Task: estimate the vdW-DF-cx result for the W-Re-Ga compound WReGa in P4/nmm.
Answer: formation enthalpy 0.0 eV atom⁻¹

Task: estimate the r²SCAN result for the (1 0 1) surface plane of Cs₂TaNbN₄ (cesium tantalum niobium nitride) in I4̄ (remark: may be polar).
Answer: surface energy per unit area 1.2 J m-2